GGA-PBEsol run on Li2TaNbO6 (space group R3), Hg-on-Li substitution (site 2 of 2), 1 in 8 finished: substitution energy = 5.66 eV
GGA-PBEsol run on ZrPtSi2 (space group Pmc2_1) finished: density of states within about 0.4 eV of the Fermi level = 0.466 states/eV per atom